LiIO3 (P3), neutral I-site vacancy (V_I), 30-atom simulation cell, with respect to the elemental phases
functional: SevenNet-l3i5+D3(BJ) (machine-learned potential)
formation energy: 6.23 eV

HfSSe (P2/m), neutral Hf-site vacancy (V_Hf) (next to 2 S and 4 Se), 24-atom simulation cell, with respect to the elemental phases
functional: PBE+D3(BJ)
formation energy: 7.75 eV

InGa2SbBi2 (P3m1), neutral Bi-on-In antisite (Bi_In), 24-atom simulation cell, with respect to the elemental phases
functional: LAK
remark: doubtful: it includes the strain energy of another functional's geometry
formation energy: 1.66 eV

MgSc2S4 thiospinel, neutral S-site vacancy (V_S), 28-atom simulation cell, with respect to the elemental phases
functional: LDA
remark: doubtful: the cell isn't fully relaxed
formation energy: 4.29 eV

Ga2AlPAs2 (Imm2), neutral P-on-As antisite (P_As), 30-atom simulation cell, with respect to the elemental phases
functional: AM05
remark: doubtful: it includes the strain energy of another functional's geometry
formation energy: -0.16 eV

TaWS4 (P-6m2), neutral W-site vacancy (V_W), 24-atom simulation cell, with respect to the elemental phases
functional: PET-OMat-S (machine-learned potential)
remark: doubtful: it includes the strain energy of another functional's geometry
formation energy: 6.03 eV

MnBi2Se4 (P-1), neutral Se vacancy (site 3 of 4), 28-atom cell, from the pure elements
functional: PBEsol
remark: not the ground state
formation energy: 1.86 eV

BiSbTe3 (R3m), neutral Te-site vacancy (V_Te) (next to 3 Sb), 35-atom simulation cell, with respect to the elemental phases
functional: PET-MAD-S 1.6+D3(BJ) (machine-learned potential)
formation energy: 1.63 eV

Ge3Si3N8 (P-6), neutral Si vacancy, 28-atom cell, from the pure elements
functional: MACE-MPA-0 (machine-learned potential)
formation energy: 11.43 eV

Hf2SSe2Te (P3m1), neutral Se-on-Te antisite, 24-atom cell, from the pure elements
functional: r2SCAN+D3(BJ)
formation energy: -0.93 eV

In2AlN3 (P3m1), neutral In-site vacancy (V_In) (site 2 of 4), 36-atom simulation cell, with respect to the elemental phases
functional: SevenNet-l3i5+D3(BJ) (machine-learned potential)
formation energy: 6.90 eV

Cd3Hg3Se2Te4 (P1), neutral Te vacancy (next to 3 Cd and 1 Hg), 24-atom cell, from the pure elements
functional: SevenNet-0 (machine-learned potential)
formation energy: 1.57 eV

CuPt-ordered InGaAs2 (R3m), neutral As-on-In antisite, 28-atom cell, from the pure elements
functional: PET-MAD-S 1.6 (machine-learned potential)
formation energy: 1.67 eV

Ba3TiFe2O9 (P-3m1), neutral O-site vacancy (V_O) (site 2 of 3), 30-atom simulation cell, with respect to the elemental phases
functional: PBEsol
remark: doubtful
formation energy: 2.46 eV

AgCu3As4S4 (Pm), neutral As vacancy (site 2 of 4), 24-atom cell, from the pure elements
functional: PET-OMAD-S (machine-learned potential)
formation energy: 1.28 eV

Zn2HgSeTe2 (P3m1), neutral Cu interstitial defect (Cu_i), 24-atom simulation cell, with respect to the elemental phases
functional: revPBE
remark: doubtful: it includes the strain energy of another functional's geometry
formation energy: 2.30 eV

ordered Mg0.875Zn0.125O (Cmmm), neutral Mg-site vacancy (V_Mg) (site 3 of 3), 32-atom simulation cell, with respect to the elemental phases
functional: LDA
formation energy: 8.13 eV

CdZnS2 (P3m1), neutral S vacancy (next to 3 Cd and 1 Zn), 36-atom cell, from the pure elements
functional: PBEsol
formation energy: 1.96 eV

ordered ZrGe0.5Si0.5O4 (I-4), neutral O-site vacancy (V_O) (next to 1 Ge), 24-atom simulation cell, with respect to the elemental phases
functional: SCAN
remark: doubtful: it includes the strain energy of another functional's geometry
formation energy: 4.33 eV

TiPt8 (I4/mmm), neutral Pt-site vacancy (V_Pt) (next to 10 Pt and 2 Ti), 27-atom host supercell, Pt-rich regime
functional: r2SCAN
remark: doubtful: it includes the strain energy of another functional's geometry
formation energy: 1.16 eV

Hg2PBr (R3m), neutral Hg vacancy (3-fold site), 28-atom cell, from the pure elements
functional: PET-OMat-S (machine-learned potential)
formation energy: 1.46 eV

BiSb3Se3Te3 (Pm), neutral Te-site vacancy (V_Te) (next to 1 Bi and 2 Sb), 40-atom simulation cell, with respect to the elemental phases
functional: rev-vdW-DF2
remark: doubtful: it includes the strain energy of another functional's geometry
formation energy: 1.35 eV

Ta5Ge3 (Fmmm), neutral Ta vacancy (11-fold site), 32-atom cell, Ta-rich
functional: r2SCAN
formation energy: 2.21 eV

NbW3S4Se4 (P3m1), neutral Nb-on-W antisite (Nb_W) (site 2 of 3), 36-atom simulation cell, with respect to the elemental phases
functional: PET-MAD-S 1.6 (machine-learned potential)
remark: doubtful: it includes the strain energy of another functional's geometry
formation energy: -0.99 eV

ordered Si1.5Ge0.5C (Pmm2), neutral Si-site vacancy (V_Si) (site 2 of 4), 24-atom simulation cell, with respect to the elemental phases
functional: PBE
remark: doubtful: it includes the strain energy of another functional's geometry
formation energy: 0.22 eV

α-cristobalite SiO2 (P41212), neutral Si-site vacancy (V_Si), 24-atom host supercell, O-rich regime
functional: MACE-MPA-0 (machine-learned potential)
formation energy: 7.04 eV

AlBN2 (P-4m2), neutral Al vacancy, 64-atom cell, from the pure elements
functional: SevenNet-0 (machine-learned potential)
formation energy: 6.59 eV

rutile GeO2, neutral O-site vacancy (V_O), 24-atom host supercell, O-rich regime
functional: PBEsol
formation energy: 4.69 eV

SnNbVS6 (Cm), neutral S-site vacancy (v_S) (next to 2 Sn and 1 V), 27-atom simulation cell, with respect to the elemental phases
functional: r2SCAN+D3(BJ)
remark: doubtful: it includes the strain energy of another functional's geometry
formation energy: 1.35 eV

TiRuIrAl (Cmm2), neutral Ir-on-Ru antisite, under +3.6% of biaxial strain in the (110) plane, 32-atom cell, from the pure elements
functional: r2SCAN
remark: doubtful: it includes the strain energy of another functional's geometry
formation energy: -0.01 eV

ordered InP0.5As0.5 (P3m1), neutral As-on-P antisite (As_P), 36-atom simulation cell, with respect to the elemental phases
functional: PBEsol
formation energy: 0.01 eV

Li3PS2Se2 (C2), neutral Li-site vacancy (V_Li) (site 1 of 2), 32-atom simulation cell, with respect to the elemental phases
functional: PBEsol
formation energy: 2.99 eV